vdW-DF run on B₂NP (P6̄m2, no. 187), at 6 GPa finished: directionally averaged hole effective mass (harmonic mean) = 0.140 m_e
PBE0@PBE run on ZrSn₃S₈ (C2/m, no. 12), +1% uniaxial strain along [010], other dimensions held finished: theoretical lowest direct bandgap = 2.129 eV
GFN1-xTB (tight binding) run on Ga3P2As (P3m1), at 2 GPa finished: atomic volume = 22.3 Å^3/atom
PBEsol+U run on NaLaTi₂O₆ (I4̄2m, no. 121) (remark: doubtful) finished: CBM effective mass = 0.89 m_e